MgBe2Te3 (space group Cmc21)
functional: r²SCAN
formation energy from the elements: -0.6 eV atom⁻¹

epsilon-Fe2N-type W2C
functional: GGA-PBEsol
total magnetic moment per atom: 0.0 μB per atom

Li4Ca3P4 (space group Immm)
functional: r²SCAN
ε_elec from r2SCAN: 8.09

Na2TiGeO5 (space group P4/nmm), (101) surface
functional: r²SCAN
surface formation energy: 0.7 J m⁻²